Computed values

ordered Sn₀.₂₅Ge₀.₇₅Se₂ [No. 81] / PET-MAD-S 1.6 (machine-learned potential) / formation energy -0.3 eV/atom
Ba₂ScO₃Cl [No. 129] / GGA-PBEsol / volume 18 Å³/atom
TiWSi2 [Pmn21] / GGA-PBEsol / lowest optical phonon at the zone centre (negative if imaginary) 127.7 cm⁻¹ / electron-phonon coupling constant λ 0.341 / electrons' mean free path at 300 K 4.541 nm
GeSiC [No. 8] / MACE-MPA-0 (machine-learned potential) (remark: doubtful: it relaxed to a cell whose proportions differ from the given one's by over 8%) / formation energy 0.3 eV/atom
KLiCdSe₂ [No. 156] / PET-MAD-S 1.6 (machine-learned potential) / shear modulus (Hill average) 18.96 GPa / Young's modulus (Hill average) 47.37 GPa / elastic constant C11 59.56 GPa / elastic constant C12 20.62 GPa / elastic constant C13 18.12 GPa / elastic constant C33 51.45 GPa
Pb₃CdSTe₃ [No. 38] / r²SCAN / lowest optical phonon at the zone centre (negative if imaginary) 30.89 cm⁻¹
SnSTe [No. 12] / rev-vdW-DF2 / density of states within about 0.2 eV of the Fermi level 0.208 states/eV per atom
FeVF₆ [No. 225], on the lattice of FeNbF6 / HLE17 / largest spin moment on one atom 4.172 μB